{"compound": "Pt2RhAl", "space_group": "Cmmm", "method": "DFT-r2SCAN", "states at Fermi level with spin-orbit coupling [per eV per atom]": 0.67, "cohesive energy with spin-orbit coupling [eV/atom]": 5.38}
{"compound": "Ba3LaAu4", "space_group": "Pm", "method": "DFT-r2SCAN", "states at Fermi level with spin-orbit coupling [per eV per atom]": 0.72}
{"compound": "La12Ru6Sn", "space_group": "Im-3", "method": "DFT-r2SCAN", "states at Fermi level with spin-orbit coupling [per eV per atom]": 0.96}
{"compound": "Ti6Pt7Al16", "space_group": "Fm-3m", "method": "DFT-r2SCAN", "states at Fermi level with spin-orbit coupling [per eV per atom]": 0.27, "cohesive energy with spin-orbit coupling [eV/atom]": 5.06}
{"compound": "HfCu2Al5", "space_group": "I4/mmm", "method": "DFT-r2SCAN", "states at Fermi level with spin-orbit coupling [per eV per atom]": 0.25, "cohesive energy with spin-orbit coupling [eV/atom]": 4.29}
{"compound": "Sc6ZnSn2", "space_group": "P-62m", "method": "DFT-r2SCAN", "states at Fermi level with spin-orbit coupling [per eV per atom]": 0.55}
{"compound": "Ti3TaRh2", "space_group": "P4/mmm", "method": "DFT-r2SCAN", "states at Fermi level with spin-orbit coupling [per eV per atom]": 0.68, "cohesive energy with spin-orbit coupling [eV/atom]": 5.91}
{"compound": "Pt2Te3Se", "space_group": "C2/m", "method": "r2SCAN+rVV10", "states at Fermi level with spin-orbit coupling [per eV per atom]": 0.37}
{"compound": "Cs3Ce3SnSe8", "space_group": "R-3m", "method": "r2SCAN+rVV10", "states at Fermi level with spin-orbit coupling [per eV per atom]": 0.89}
{"compound": "Pd2ZrSn", "space_group": "P63/mmc", "method": "DFT-r2SCAN", "states at Fermi level with spin-orbit coupling [per eV per atom]": 0.67}
{"compound": "Ca8IrSn2", "space_group": "C2/m", "method": "DFT-r2SCAN", "states at Fermi level with spin-orbit coupling [per eV per atom]": 0.45}
{"compound": "Hg2PaBr5", "space_group": "I4/mmm", "method": "r2SCAN+rVV10", "states at Fermi level with spin-orbit coupling [per eV per atom]": 0.63}